Calculated properties

TPSS gives a neutral O vacancy (next to 1 O, 2 Si and 1 Sn) in SnSi3O8 (Cmmm) (24-atom cell, from the pure elements) (remark: doubtful: it includes the strain energy of another functional's geometry) a defect formation energy of 3.83 eV.
HSE06@PBE predicts that the point defect P<sub>Se</sub> in K<sub>2</sub>Se (No. 139) (+1.5% (001) epitaxial strain, dopant fraction 1/8) has a calculated energy separation between the highest filled and lowest empty states of 1.258 eV, a total spin moment per cell of 1 μ_B and a largest atomic spin magnetic moment of 0.265 μ_B.